According to optB88-vdW//rev-vdW-DF2, the reaction TiBr4(g) + 7/3 Al(CH3)2Cl(g) + 7/2 H2(g) → TiAl(s) + 4/3 AlBr3(g) + 14/3 CH4(g) + 7/3 HCl(g) (remark: this method missed its lab check, putting depositions too far uphill) has an electronic contribution to the reaction energy of 0.15 eV, a free energy of reaction, ΔGr, at 200 °C and a partial pressure of 1 bar for each gas of 0.10 eV, a free energy of reaction, ΔGr, at 300 °C and a partial pressure of 1 bar for each gas of 0.02 eV and a free energy of reaction, ΔGr, at 400 °C and a partial pressure of 1 bar for each gas of -0.05 eV.
According to r2SCAN with a full core hole, an O atom (of a hydroxyl; neighbours Ga at 1.95 Å (which has 5 O), In at 2.14 Å (6 O); H at 0.982 Å; 0.98 Å from the defect) at interstitial H (charge +1; as a hydroxyl; nearest metals Ga at 2.3 Å, Ga at 2.7 Å, In at 2.8 Å, Zn at 2.9 Å and In at 3.0 Å) in amorphous InGaZnO₄ cooled from the melt at 3 K/ps (remark: such values missed their lab check; a learned potential made the glass; includes a lasting rearrangement of the glass) has an O K-edge XAS onset shift vs. the same atom in the defect-free structure of 1.74 eV and an O K-edge XAS centroid shift vs. the same atom in the defect-free structure of 1.27 eV.
At the RPBE//rev-vdW-DF2 level, SiClF₂* → SiClF* + F* on the Si-terminated Mo₅Si₃(110) surface shows an activation barrier relative to the adsorbed reactant of 0.49 eV.
At the B3LYP-D4/C-PCM level, the second transition state in the aqueous cleavage of the Si-C bond of Si(OH)3-CH2SiH3 (a cluster model of SiC or SiCO) by F⁻ (2 further explicit waters, etchant at 1 mol/L, associative path; at this point: Si-C breaks and H transfer) shows a Si–C(leaving group) distance of 2.808 Å and an imag. freq. (abs. value) of 320 1/cm.
At the RPBE//rev-vdW-DF2 level, the reaction Rh(acac)(cod)* → Rh(cod)* + acac* on Rh(111) precovered with 5.7 NH per nm² (1.57 nm² cell, acac: acetylacetonate, cod: 1,5-cyclooctadiene) shows an ETS relative to the gas-phase reactant of 3.27 eV.
According to PW6B95-D3(BJ)//ωB97X-D3(BJ), the In(CH₃)₂I···SiH₂ICH₃ product complex formed by gas-phase ligand exchange between In(CH₃)₃ and SiH₂I₂ (S = 0) (remark: not checked against measurements) has a ΔH_298 with respect to the isolated reactants of -150.4 kJ mol⁻¹.
According to r2SCAN+rVV10, a free-standing (010) film of 6 cation layers cut from monoclinic (P21/c) HfO2 (with 1 × (O replaced by 2 Cl) on each face per 26 Å² cell) (remark: not checked against measurements) has an average cation–Cl bond length for surface Cl coordinated to 1 cation of 2.39 Å, an average atoms-in-molecules (AIM) charge per surface Cl atom bonded to 1 cation of -0.65 e, a mean surface M–(μ_2-Cl) bond distance of 2.53 Å, a mean net Bader charge of surface Cl coordinated to 2 metal atoms of -0.65 e, a mean surface M–(μ_2-O) bond distance of 1.93 Å and a mean net Bader charge of surface O coordinated to 2 metal atoms of -1.19 e.
At the B3LYP-D4/C-PCM level, the aqueous Si(CH₂SiH₃)(OH)₂-NHSiH₃ + F⁻ reaction (Si–N cleavage, SiCN cluster model) (microsolvated by 3 extra waters, 1 mol/L etchant, associative route) (remark: this method missed its lab check; ωB97M-V's Si-N barriers are far below those from measured etch rates) shows a Gibbs free energy increase at 25 °C between the two points that define the ωB97M-V barrier of 92.8 kJ mol⁻¹.
According to rev-vdW-DF2, the band of the O-H stretch of weakly hydrogen-bonded OH bonded to Si (one mode per cell) at the reacting site before the step O-H* + Hf(NEtMe)4 → O-Hf(NEtMe)3* + HNEtMe on α-cristobalite SiO₂(101) surface with 4.9 single silanol groups per nm² (1.6 nm² surface cell) (remark: such values missed their lab check in r2SCAN+rVV10) has a harmonic frequency of 3540 1/cm.
According to ωB97M-V//ωB97X-D3(BJ), the gas-phase dissociation AsH2(NHtBu)⁺ → AsH2⁺ + NHtBu (remark: not checked against measurements; the ion is at best metastable) has a D(0 K) of 3.89 eV.
At the DFT-HSE06 level, a Ge vacancy near the interface of pseudomorphic Si0.75Ge0.25 on Si(001) (3.4 Å into the Si0.75Ge0.25 from interface 1, at a site bonded to 2 Ge + 2 Si) (remark: one site in one model) shows a total spin magnetic moment (q = 0) of 0.00 Bohr magnetons and a d(Ge–Ge), shortest across the vacancy in the 0 charge state of 3.07 Å.
At the DFT-r2SCAN level, interstitial Ag diffusion in wurtzite gallium(III) nitride (P6₃mc) (path: the lowest for long-range travel within one plane, charge +1) (remark: not checked against measurements) shows a diffusion energy barrier of 0.31 eV.
According to PBEsol ΔSCF on r2SCAN+rVV10 geometries, a C atom (in CO; bonded to O, and to 3 W of the surface) of the adsorbed product of the step Ru(dmbd)(CO)3 → Ru(dmbd)(CO)2* + CO* (dmbd = 2,3-dimethylbutadiene) on pristine W(110) (areal coverage of 0.88 per square nanometer) (remark: its lab check passed, but had no case like this; the product may have lower forms) has a binding energy of the C 1s photoemission line (zero at the Fermi level, calibrated using one measured line) of 284.97 eV.
At the DFT-r2SCAN level, substitutional Ga on the C site in 3C-carborundum (remark: may be far off, from a poor partition) shows a Bader charge of the Ga atom in charge state 0 of -0.71 e and a Bader charge of the Ga atom in charge state -1 of -0.73 e.
According to PBEsol ΔSCF on HSE06 geometries, an In atom (bonded to 5 O at 2.05 to 2.40 Å; 3.2 Å from the defect's centre; 5.5 Å into the amorphous In3GaZn2O8 from the interface) at an O vacancy (charge +2; 2.8 Å into the amorphous In3GaZn2O8 from the interface) in a stack of a-Al₂O₃/a-In₃GaZn₂O₈ stack (remark: atoms' shifts narrowly missed their lab check; one small model of the interface; includes a wider rearrangement of the stack; atoms move off their sites) has an EB(In 3d, with defect) − EB(In 3d, same atom without defect) of 0.32 eV, a contribution of initial-state effects to the indium 3d XPS shift compared with the same atom without the defect of 0.35 eV and a final-state contribution to the In 3d core-level shift relative to the same atom without the defect of -0.03 eV.
At the LDA on r2SCAN+rVV10 geometries level, a freestanding (110)-oriented rutile GeO₂ (P42/mnm) film 4 cation layers thick ((2×1) cell, 2 H₂O(ads)/36 Å² on each side) (remark: not checked against measurements) shows an excess energy over bulk rutile (space group P42/mnm) and isolated H₂O at 0 K of -118.0 meV per cation.
At the DFT-r2SCAN level, the intrinsic stacking fault on (111) in a random fcc Au0.75Pt0.25 alloy (without segregation) (remark: rough) shows an expansion normal to the fault plane of 0.07 Å.
According to dielectric-dependent r2SCAN hybrid on r2SCAN geometries, the vacancy-type Frank partial dislocation in aluminium arsenide (AlAs) (F-43m) (Burgers vector b = 1/3⟨111⟩, dislocation line ∥ ⟨110⟩, stacking fault plane (111), most stable core found, periodic dipole array, core–core distance 17 Å) (remark: the same calculation in HSE06 missed its lab check) has a highest occupied electronic state of the two cores, referenced to the bulk valence band edge (bulk Eg = 2.35 eV) of 0.58 eV and a lowest unoccupied level relative to the bulk VBM (over both cores, bulk band gap 2.35 eV) of 2.04 eV.
At the transition-state theory on rev-vdW-DF2//r2SCAN+rVV10 level, tricarbonyl(trimethylenemethane)ruthenium adsorbed on amorphous Si₃N₄ with 4.3 × 10¹⁴ F/cm² and 4.3 × 10¹⁴ NH/cm² (1.16 nm² supercell, gas pressure 10 Pa) (remark: not checked against measurements; one patch of a glass that a learned potential made; the slab has a lower form) shows a log10 of the equilibrium site occupancy (fraction of sites) by the intact molecule at 250 °C, neglecting reactions of -8.3.
According to r2SCAN + T-matrix and Boltzmann transport, substitutional vanadium in cubic diamond (carbon) (uncharged, spin moment 1 μB per defect, 1e20 defects per cm³) (remark: this method missed its lab check; leaves out scattering by the defect's spin or reorientation; rough, as its electronic state depends on the k-points) has a 200 K lattice thermal conductivity of 779 W m-1 K-1, a 400 K lattice thermal conductivity of 439 W m-1 K-1 and a 600 K lattice thermal conductivity of 390 W m-1 K-1.
At the r2SCAN on r2SCAN+rVV10 geometries level, the reaction Si-CH3 + H2S → Si-SH + CH4 of one molecule with one Si-CH3 bond in amorphous SiCN:H with a hydrogen content of 39 at.% (simulation cell Si₃₆N₂₂C₂₈H₅₄) (for one 1.87 Å Si–C bond selected for low product energy, attacked Si coordinated by 2 N and 2 C, leaving C by 3 H and 1 Si, at 109°, 110° and 114° to the breaking bond) (remark: not checked against measurements; the glass is a bond-switching model) shows an E(pre-reaction complex) − E(empty glass) − E(free molecule) of 0.08 eV.
At the r2SCAN with semicore states level, an O atom (bonded to 3 Ga at 1.85 to 1.86 Å) in In-Ga-Zn oxide (amorphous, 1:3:2 metal atomic ratio) (pristine structure from quench run 7) (remark: such values missed their lab check; a learned potential made the glass) shows an oxygen-17 quadrupolar coupling C_Q of 5.56 MHz.
At the B2GP-PLYP-D3(BJ)//ωB97X-D3(BJ) level, gaseous SiMe3Et (name: ethyltrimethylsilane) (remark: not checked against measurements) shows a first vertical ionization energy of 9.91 eV and an IE_ad of 8.78 eV.
At the DFT-r2SCAN level, wurtzite Al0.75Sc0.25N with Ge on 6.25% of the cation sites and compensating vacancies on 2.08% of the cation sites (stress-free, one quasi-random Al32Sc12Ge3N48 cell, single domain) (remark: not checked against measurements) shows a stiffness tensor element c11 of 318 GPa, a stiffness tensor element c12 of 140 GPa, a stiffness tensor element c13 of 114 GPa, a stiffness tensor element c33 of 244 GPa and a stiffness tensor element c44 of 98 GPa.
At the DFT-r2SCAN level, an O atom (bonded to 1 In and 3 Ga; 2.82 Å from the defect) at an O vacancy holding two H (charge 0; as two H on metals; the missing O was bonded to 1 In and 2 Ga; nearest metals Ga at 2.1 Å, Ga at 2.4 Å, In at 2.5 Å, Ga at 2.9 Å and Ga at 3.3 Å) in In-Ga-Zn oxide (amorphous, 1:4:1 metal atomic ratio) (remark: not checked against measurements; a learned potential made the glass; with the core hole its sign may differ) shows an O 1s BE shift (initial state only) vs. mean O BE of the defect-free film of -0.01 eV and an O 1s BE shift (initial state only, same atom, defective minus pristine) of -0.15 eV.
At the scalar-relativistic r2SCAN level, an isolated pair of neutral In and Bi atoms (lowest electronic state found, relative to the separate atoms) (remark: not checked against measurements; lacks spin-orbit coupling, which matters here) shows an energy relative to the separated atoms at R = 2 Å of 3.900 eV, an energy relative to the separated atoms at R = 2.2 Å of 0.902 eV, an energy relative to the separated atoms at R = 2.4 Å of -0.687 eV and an energy relative to the separated atoms at R = 2.6 Å of -1.289 eV.
At the transition-state theory on HSE06-D3(BJ)//r2SCAN+rVV10 level, the reaction [C2H5S2]* + MoO2Cl2 → Cl* + [C2H5S2]MoO2Cl at a full inhibitor layer of 1,2-ethanedithiol (bound by ethanedithiol + OH* → C2H5S2* + H2O; 2.7 per nm²) on amorphous Al2O3 with 7.2 OH per nm² (1.11 nm² cell, gas at 10 Pa) (remark: not checked against measurements; an unconfirmed saddle; in the adsorbed product the ligand only bridges to the surface; one patch of a glass that a learned potential made; the slab has a lower form; with estimated vibrations) shows a log10 of the rate constant of the reverse reaction in s⁻¹ at 400 °C of 6.7.
According to RPBE on r2SCAN+rVV10 geometries, a shorted capacitor of wurtzite Ga0.67Sc0.33N (0001) between Mo-ended MoN(0001) electrodes (8 cation planes thick, ordered alloy with zigzag chains of the rarer cation, NiAs-type MoN strained to fit the film, single domain) (remark: the same calculation in HSE06 missed its lab check; an interface reacted) has an electron SBH at the interface on the tail side of the polarization vector of 0.98 eV, an n-type Schottky barrier with polarisation pointing towards the interface of 0.99 eV, a hole Schottky barrier height with polarization pointing away from the interface of 2.16 eV and a Φp (P pointing toward the interface) of 2.16 eV.
At the r2SCAN-D4//ωB97X-D3(BJ) level, the reaction ZnH(SH)(g) → ZnH(g) + SH(g) (remark: not checked against measurements) shows an energy required to break the bond at T = 0 K of 3.60 eV.
According to PBE0-D3(BJ)//ωB97X-D3(BJ), cleavage of the NbFCl₃–Cl bond in gas-phase NbFCl₄ (remark: not checked against measurements) has an energy required to break the bond at T = 0 K of 3.05 eV.
According to rev-vdW-DF2//r2SCAN+rVV10, the reaction O-[C5H13O2Si]* + Hf(NMe2)4 → O-Hf(NMe2)3* + [C5H13O2Si]NMe2* (Hf(NMe2)4 = tetrakis(dimethylamido)hafnium) at a full inhibitor layer of trimethoxy(propyl)silane (bound by Si(nPr)(OMe)3 + H* → SiC5H13O2* + CH4O; 2.3 per nm²), less one molecule per cell, on hydroxylated monoclinic ZrO₂(-111) with 4.5 bridging OH nm⁻² (surface cell area 1.33 nm²) (remark: not checked against measurements; from a constrained structure, not a true saddle; the true top may be higher) has a ΔE‡ relative to the separated reactants of 0.71 eV and an activation barrier from the adsorbed state of 2.34 eV.
At the optB88-vdW//rev-vdW-DF2 level, the reaction Ru(C2H5)Cp(CO)2* → Ru(C2H5)(CO)2* + (Cp)* on Ru(0001) precovered with 7.5 NH per nm² (supercell area of 1.59 nm²) (remark: the same calculation in rev-vdW-DF2 missed its lab check on clean surfaces' barriers; the clean surface's value is doubtful; it binds differently on the clean surface) shows a difference in gas-referenced transition-state energy between the covered and clean surfaces (covered − clean) of 2.00 eV.